Calculated properties

electron-induced loss of a singly charged iodine cation from gas-phase ScCl2I leaving neutral ScCl2 and 2 free electrons by ωB97M-V//ωB97X-D3(BJ) (remark: not checked against measurements; unsure, as CCSD(T) disagrees; includes a large, rough spin-orbit shift) => thermochemical threshold energy at 0 K 13.84 eV
V_O near the a-La2O3/a-SiO2 interface, 0.5 Å into the amorphous La2O3 from interface 1, total charge +1, reaction: H in the O vacancy → the vacancy + H on a nearby anion by HISS + transition-state theory with a kT/h prefactor (remark: one path at one site in one model; may include a change elsewhere in the stack; not checked against measurements) => log10 of the zero-point-corrected forward rate per second (at 125 °C) -4.1, log10 of the zero-point-corrected forward rate per second (at 400 °C) 3.1, log10 of the zero-point-corrected reverse rate per second (at 125 °C) 2.2, log10 of the zero-point-corrected reverse rate per second (at 400 °C) 6.8
V2N (space group P-31m), Co dopant on a N site (Co_N), lowest-energy inequivalent site, rich limits bounded by the elemental phases or spontaneous vacancy formation, competing compounds not considered by RPBE on r2SCAN geometries (remark: not checked against measurements) => solution energy (V-rich, Co from bulk Co) 2.13 eV, solution energy (N-rich, Co from bulk Co) 4.67 eV
(Gd,Sc):HfO2, tetragonal P42/nmc, 6.25% Gd plus 6.25% Sc cation-site substitution with compensating vacancies on 3.12% of O sites, no applied stress, one SQS realization with cell contents Hf28Gd2Sc2O62 by DFT-PBEsol (remark: not checked against measurements; the tetragonal cell is distorted, and is tetragonal only on average) => shortest edge of the pseudocubic cell 5.092 Å, middle edge of the pseudocubic cell 5.095 Å, longest edge of the pseudocubic cell 5.123 Å
C2H5 overlayer on the Al-terminated (110) face of γ-TiAl, simulation cell of 1.37 nm² in the surface plane by rev-vdW-DF2 (remark: not checked against measurements; the surface itself rearranges; may be far too high, as forms that rebuild the surface were set aside) => mean formation energy per adsorbate (8.8 per nm², against CH4(g) and H2(g)) 1.56 eV
Si, F interstitial complexed with a substitutional Ga dopant (F_i–Ga_Si), charge 0, atom: Ga with 1 F at 1.99 Å and 3 Si at 2.35 to 2.36 Å, part of the defect by HSE06 ΔSCF on r2SCAN geometries (remark: such values missed their lab check, which had only other elements; one k-point can split like atoms by about 0.3 eV) => core-level Ga 2p binding-energy shift (relative to Ga on Si's site at charge -1) 1.06 eV
a stack of MoS2, MoS2 and WS2 (bottom to top) in AbA BcB AbA stacking, sites lettered from the bottom, anions in capitals, strained to a common lattice by r2SCAN+rVV10 (remark: not checked against measurements) => spacing between the facing atomic planes of layers 1 and 2 (from the bottom) 3.102 Å, spacing between the facing atomic planes of layers 2 and 3 (from the bottom) 3.116 Å
MoCl adsorbed on Mo/Si-terminated tetragonal MoSi2(110) by optB88-vdW//rev-vdW-DF2 (remark: the same calculation in rev-vdW-DF2 missed its lab check) => formation energy (against Mo(s), HCl(g) and H2(g)) -0.40 eV
beta-SiC, Mn on C's site, charge +1, 2 unpaired electrons, Mn relaxed off the site, like an interstitial beside a vacancy, no free-carrier scattering, 1e20 defects/cm³, 300 K, relaxation-time approximation by r2SCAN + T-matrix and Boltzmann transport (remark: this method missed its lab check on dopants that give free carriers; the defect's scattering is probably a little low; leaves out scattering by the defect's spin or reorientation; may not be converged in the phonon mesh) => phonon frequency (below which 50% of the heat is carried) 1.9 THz, phonon mean free path (below which 50% of the heat is carried) 4400 nm
the gas-phase dissociative electron attachment e⁻ + SeOCl2 → SeOCl⁻ + Cl by PBE0-D3(BJ)//ωB97X-D3(BJ) (remark: not checked against measurements; a ground state's spin is unsure) => thermochemical threshold energy at 0 K 0.17 eV
cleavage of chlorine from surface-bound SiCl3F, with SiCl2F and Cl both staying adsorbed, on NiSi2(111) terminated by silicon by harmonic transition-state theory on RPBE//rev-vdW-DF2 (remark: the reactant is unbound in this method, so this means little) => log10 of the forward rate constant in s⁻¹ (200 °C) 1.5, log10 of the forward rate constant in s⁻¹ (300 °C) 3.3, log10 of the forward rate constant in s⁻¹ (400 °C) 4.6
α-Si3N4 (space group P31c), Nb dopant on a Si site (Nb_Si), substitutional on Wyckoff letter c (multiplicity 6), nitrogen coordination number 4, mean neighbour distance 1.74 Å by DD-RSH-CAM => distance from the Nb atom to its nearest neighbour, N (charge +1) 1.90 Å, displacement of the Nb atom from the lattice site (charge +1) 0.10 Å, distance from the Nb atom to its nearest neighbour, N (charge 0) 1.93 Å, displacement of the Nb atom from the lattice site (charge 0) 0.17 Å, distance from the Nb atom to its nearest neighbour, N (charge -1) 1.98 Å, displacement of the Nb atom from the lattice site (charge -1) 0.27 Å
isolated Mg⁰–La⁰ atom pair, collision: head-on, energy: CM frame, electronic state: lowest found by scalar-relativistic MP2 (remark: not checked against measurements) => distance of closest approach (at 3 eV) 2.175 Å, distance of closest approach (at 10 eV) 1.766 Å, distance of closest approach (at 30 eV) 1.435 Å, distance of closest approach (at 100 eV) 1.061 Å, distance of closest approach (at 300 eV) 0.781 Å, distance of closest approach (at 1000 eV) 0.539 Å
one Cs atom on suspended single-layer 1H-MoS2 with two vertically aligned S vacancies, one per face, adsorbed state, 79-atom supercell of the sheet by r2SCAN+rVV10 => highest filled level relative to the vacuum (on the atom's side) -4.37 eV, lowest empty level relative to the vacuum (on the atom's side) -3.77 eV
monoclinic HfO2 (space group P21/c), F on O's site next to interstitial F, charge -1, spin 1/2, on the O site with 3 Hf at a mean 2.08 Å, about C1 symmetry, nucleus: Hf with 7 O at 2.05 to 2.26 Å, 3.42 Å from the atom with the most spin by DFT-HSE06 (remark: hardly checked against measurements for such a metal; the orbital term is left out, and may be large; the isotropic part lacks core polarization) => principal ¹⁷⁷Hf hyperfine value (smallest in size) 20.9 MHz, principal ¹⁷⁷Hf hyperfine value (middle in size) 22.3 MHz, principal ¹⁷⁷Hf hyperfine value (largest in size) 22.8 MHz
interstitial In in organosilicate glass (SiCOH) with a CH3/Si ratio of 2/3, electron chemical potential at midgap by r2SCAN+rVV10 on r2SCAN geometries (remark: not checked against measurements; the glass is a bond-switching model) => most stable charge state 1 e
ZrO2 in the tetragonal P42/nmc phase with 6.25% silicon substitution on the cation sublattice, no applied stress, one SQS realization with cell contents Zr30Si2O64 by DFT-r2SCAN (remark: the same calculation in r2SCAN+rVV10 missed its lab check) => energy relative to the polar Pca21 phase -35.0 meV per formula unit
SiO2 on Si(110), Si dangling bond (backed by three Si, a centre of the Pb family) near the interface, 0.9 Å into the Si from interface 1, total charge 0, reaction: Si• + NH3 → Si-NH2 + H by LC-ωPBE (remark: one path at one site in one model; the released atom ends up bonded, not free; an end point may not be fully relaxed; more than one step, with one saddle converged; not checked against measurements) => energy of the transition state relative to the neutral dangling bond alone and NH3 in the gas 1.34 eV
bare (110) face of InP, reaction Si2H6(g) → SiH3* + SiH3* (dissociative adsorption; SiH3 goes to the In atom and SiH3 to the P atom) at two top atoms that surface each other across a trough (bare In and bare P), periodic cell with a 1.47 nm² cross section by transition-state theory on HSE06-D3(BJ)//r2SCAN+rVV10 (remark: r2SCAN+rVV10 missed its lab check on barriers) => log10 of the rate of crossing the barrier in s⁻¹ (from the gas at 1 Torr, per free site, 400 °C) 0.9, log10 of the rate of crossing the barrier in s⁻¹ (from the gas at 1 Torr, per free site, 550 °C) 1.0, log10 of the rate of crossing the barrier in s⁻¹ (from the gas at 1 Torr, per free site, 700 °C) 1.2, log10 of the rate constant of crossing the barrier in s⁻¹ (from the adsorbed state, 400 °C) 5.5, log10 of the rate constant of crossing the barrier in s⁻¹ (from the adsorbed state, 550 °C) 6.6, log10 of the rate constant of crossing the barrier in s⁻¹ (from the adsorbed state, 700 °C) 7.4
AlMe3 adsorbed on AlN(0001), with three F for every four top Al atoms, coverage 1.00 per nm², intact by HSE06-D3//r2SCAN+rVV10 (remark: not checked against measurements; the slab has an unscreened polarization field; counts from the monomer, though the vapour can be largely dimers; a bond of the surface opens) => adsorption energy (negative if bound) -3.61 eV
the aqueous cleavage of the Ga-O bond of Ga(OH)2(H2O)-OSi(OH)3 (a cluster model of a silicate of Ga) by HCl, 3 further explicit waters, etchant at 1 mol/L, its parts already together, a path on which the metal first binds the new group by r2SCAN-D4/SMD//B3LYP-D4 (remark: this method missed its lab check; includes the metal's uptake of water; the metal may hold too few waters; forms with a further bridge, which can be much lower, were left out) => Gibbs energy of the reactant complex relative to the separated reactants (25 °C) -33.0 kJ/mol, Gibbs energy of the first transition state relative to the separated reactants (Ga-Cl forms, 25 °C) -23.7 kJ/mol, Gibbs energy of the first intermediate relative to the separated reactants (with the bond whole and a new group other than water on the metal, 25 °C) -52.3 kJ/mol, Gibbs energy of the second intermediate relative to the separated reactants (with the bond whole and a new group other than water on the metal, 25 °C) -30.6 kJ/mol, Gibbs energy of the third transition state relative to the separated reactants (Ga-O breaks, 25 °C) -21.9 kJ/mol, Gibbs energy of the product complex relative to the separated reactants (25 °C) -44.2 kJ/mol
isolated Mg⁰–Ba⁰ atom pair, lowest state found, referenced to the free atoms by scalar-relativistic MP2 (remark: not checked against measurements) => interaction energy (0.2 Å apart) 11541.9 eV, interaction energy (0.25 Å apart) 7130.0 eV, interaction energy (0.3 Å apart) 4750.5 eV, interaction energy (0.35 Å apart) 3282.1 eV, interaction energy (0.4 Å apart) 2311.9 eV, interaction energy (0.5 Å apart) 1247.9 eV
SiH2–NiSi(010) adsorption system (nickel/silicon surface termination, Miller indices in the b < a < c setting) by rev-vdW-DF2 => shortest bond from adsorbate Si to surface Si 2.31 Å, shortest bond from adsorbate Si to surface Ni 2.51 Å, shortest bond from adsorbate H to surface Ni 1.68 Å, longest Si-H bond length within the adsorbate 1.61 Å
Si–N bond cleavage by HF together with H3O⁺ in the silicon nitride cluster model Si(NH2)(OH)2-NH2 in aqueous solution, associative route in 1 M pre-associated etchant with 3 extra explicit solvent waters by ωB97M-V/SMD//B3LYP-D4 (remark: this method missed its lab check) => Gibbs energy of the reactant complex relative to the separated reactants (25 °C) -20.7 kJ/mol, Gibbs energy of the first transition state relative to the separated reactants (Si-O forms, 25 °C) -11.3 kJ/mol, Gibbs energy of the first intermediate relative to the separated reactants (adduct, 25 °C) -37.4 kJ/mol, Gibbs energy of the second transition state relative to the separated reactants (2 H transfers, 25 °C) -26.9 kJ/mol, Gibbs energy of the second intermediate relative to the separated reactants (adduct, 25 °C) -89.2 kJ/mol, Gibbs energy of the third transition state relative to the separated reactants (Si-F forms and 3 H transfers, 25 °C) -47.0 kJ/mol
aqueous half-reaction [MoO3F2(H2O)]²⁻ + H⁺ + e⁻ ⇌ [MoOF2(OH)3]²⁻ by ωB97M-V/SMD//B3LYP-D4 with 12 explicit outer waters (remark: the method's mean absolute error on like measurements is 0.19 V) => standard reduction potential vs SHE 0.19 V
TiN(111) covered by 2/3 ML O + 1/3 ML OH, both on the N sites that continue the bulk lattice, C atom (bonded to 3 H and N; one of 2 alike) of intact adsorbed HNMe2, surface coverage 1.08 nm⁻² by r2SCAN ΔSCF on r2SCAN+rVV10 geometries (remark: not checked against measurements; an idealized termination; at best metastable, as a reacted form is lower) => initial-state part of the C 1s shift (relative to C bonded to 3 H and N in gaseous HNMe2, after adding the adsorbate-free surface's work function) 1.19 eV
bare CoSi2(111), ending in a Si-Co-Si trilayer, C atom (bonded to H, 2 C and Co; one of 5 alike) of intact adsorbed CoCp(CO)2, coverage 0.91 per nm² by r2SCAN ΔSCF on r2SCAN+rVV10 geometries (remark: not checked against measurements; partly dissociated, with a bond stretched by over 18%) => core-level C 1s binding-energy shift (relative to C bonded to H, 2 C and Co in gaseous CoCp(CO)2, after adding the adsorbate-free surface's work function) -0.84 eV, initial-state part of the C 1s shift (relative to C bonded to H, 2 C and Co in gaseous CoCp(CO)2, after adding the adsorbate-free surface's work function) 1.34 eV, final-state (screening) part of the C 1s shift (relative to C bonded to H, 2 C and Co in gaseous CoCp(CO)2, after adding the adsorbate-free surface's work function) -2.18 eV
solid Cr(C8H10)(CO)3 (C8H10 has SMILES Cc1cccc(C)c1), molecular solid, space group: P21/m, formula units per primitive cell: 2 by PBE0-D4//rev-vdW-DF2 (remark: the same calculation in rev-vdW-DF2 missed its lab check on differences between like compounds) => static sublimation energy (no vibrations) 101.0 kJ/mol, sublimation enthalpy at 298 K 95.0 kJ/mol, D4 dispersion part of the static sublimation energy 89.0 kJ/mol
amorphous phase of In-Ga-Zn-O with 5:1:3 cation stoichiometry, O atom (bonded to 1 In, 1 Ga and 1 Zn; 3.36 Å from the defect) at an O vacancy (charge 0; the missing O was bonded to 2 In, 1 Ga and 1 Zn; nearest metals Ga at 1.8 Å, In at 2.1 Å, In at 2.1 Å, Zn at 2.5 Å and Ga at 3.5 Å) by DFT-r2SCAN (remark: not checked against measurements; a learned potential made the glass; with the core hole its sign may differ) => initial-state O 1s binding-energy shift (relative to its element's mean in the defect-free film) -0.22 eV, initial-state O 1s binding-energy shift (relative to the same atom without the defect) -0.24 eV
excess Mo atom in non-crystalline Zr2Al2O7, q = +6, average of the lowest-energy sites of the cells by DFT-r2SCAN (remark: a learned potential made the glass) => Bader charge of Mo 2.84 e, net spin moment 0 μB
cleavage of the Ge–Ge bond in GeH2(GeH3)-GeH3 (Ge cluster model) by H3PO4 in aqueous solution, 3 additional explicit waters, etchant concentration 1 mol/L, direct mechanism with no adduct formation, alternative to the lowest-energy path located by PBE0-D3(BJ)/SMD//B3LYP-D4 (remark: this method missed its lab check; ωB97M-V's barriers for Ge and SiGe are far above those from measured etch rates) => Gibbs energy barrier at 25 °C (largest rise from the reactants or any minimum reached first) 168.6 kJ/mol
gaseous MoCp2H, name: bis(cyclopentadienyl)hydridomolybdenum by ωB97X-D3(BJ) => Hirshfeld charge on the Mo atom 0.36 e, Hirshfeld charge on each cyclopentadienyl ligand -0.12 e, Hirshfeld charge on the lone H on the central Mo -0.12 e, Hirshfeld spin population on the Mo atom 0.84, Hirshfeld spin population on each cyclopentadienyl ligand 0.08, Hirshfeld spin population on the lone H on the central Mo -0.01